compound, space group, case, functional, remark, result
PtPdSi4, P4/mmm, -, HSE06 hybrid DFT, -, minimum optical phonon frequency ω_min at the Γ point (imaginary modes negative) 72.94 cm^-1
MgLaNO, P4/mmm, -, DFT-LDA, -, minimum optical phonon frequency ω_min at the Γ point (imaginary modes negative) -245.1 cm^-1
Ni7Al, I4/mmm, -, HSE06 hybrid DFT, doubtful, minimum optical phonon frequency ω_min at the Γ point (imaginary modes negative) -556.6 cm^-1
ordered GaAs0.5Sb0.5, P-4m2, -, r2SCAN meta-GGA, -, minimum optical phonon frequency ω_min at the Γ point (imaginary modes negative) 46.93 cm^-1; orientation-averaged phonon thermal conductivity at 300 K 21.40 W/m·K; in-plane (⊥ c) lattice thermal conductivity at 300 K 22.48 W/m·K; c-axis κ_lat at 300 K 19.23 W/m·K; isotropic average of the lattice thermal conductivity tensor at 300 K in the absence of isotopic disorder 21.83 W/m·K
γ-GaSe, R3m, [11-20]–[1-100] shear strain: +3%, rVV10, -, minimum optical phonon frequency ω_min at the Γ point (imaginary modes negative) 54.25 cm^-1
CdSiN2, I-42d, at 6 GPa, r2SCAN meta-GGA, -, minimum optical phonon frequency ω_min at the Γ point (imaginary modes negative) 131.6 cm^-1; orientation-averaged phonon thermal conductivity at 300 K 29.36 W/m·K; in-plane (⊥ c) lattice thermal conductivity at 300 K 30.44 W/m·K; c-axis κ_lat at 300 K 27.19 W/m·K; isotropic average of the lattice thermal conductivity tensor at 300 K in the absence of isotopic disorder 31.47 W/m·K
TiIrCoGe, I-4m2, [001] axis strained uniaxially by +2%, DFT (PBEsol), -, minimum optical phonon frequency ω_min at the Γ point (imaginary modes negative) 117.0 cm^-1
ordered Sn0.75Ge0.25O2, C2/m, -, DFT (PBEsol), -, minimum optical phonon frequency ω_min at the Γ point (imaginary modes negative) 115.2 cm^-1; orientation-averaged phonon thermal conductivity at 300 K 22.25 W/m·K; isotropic average of the lattice thermal conductivity tensor at 300 K in the absence of isotopic disorder 23.02 W/m·K
LuMoO4Cl, P-1, -, DFT (PBEsol), -, minimum optical phonon frequency ω_min at the Γ point (imaginary modes negative) 60.07 cm^-1
MgCdZn2O4, Pmm2, -, rVV10, -, minimum optical phonon frequency ω_min at the Γ point (imaginary modes negative) 71.92 cm^-1
SrAgSn3, I4mm, -, r2SCAN meta-GGA, -, minimum optical phonon frequency ω_min at the Γ point (imaginary modes negative) 43.26 cm^-1
NS2O, P-1, at 4 GPa, r²SCAN+D3(BJ), -, minimum optical phonon frequency ω_min at the Γ point (imaginary modes negative) 40.41 cm^-1
BeMn2O8, P-3m1, -, r²SCAN+D3(BJ), -, minimum optical phonon frequency ω_min at the Γ point (imaginary modes negative) -68.60 cm^-1
Mg6ZnO7, Immm, -, PET-OMAD-S (machine-learned potential), -, minimum optical phonon frequency ω_min at the Γ point (imaginary modes negative) 124.4 cm^-1; orientation-averaged phonon thermal conductivity at 300 K 16.71 W/m·K; isotropic average of the lattice thermal conductivity tensor at 300 K in the absence of isotopic disorder 17.53 W/m·K
RbKScF5, Pmmm, on the lattice of RbKAlF5, DFT (PBEsol), -, minimum optical phonon frequency ω_min at the Γ point (imaginary modes negative) -109.1 cm^-1; mean electronic dielectric constant ε∞ 2.118; mean long-wavelength refractive index 1.455
Hf2Nb2Zn, I4/mmm, -, PET-OMat-S (machine-learned potential), -, minimum optical phonon frequency ω_min at the Γ point (imaginary modes negative) 72.80 cm^-1